A Sn dopant on a vanadium site in CaV2O6 (space group C2/c) (site fraction 1/8) was studied in DFT (r2SCAN) (remark: doubtful), where its calculated largest energy gap near the Fermi level equals 1.921 eV.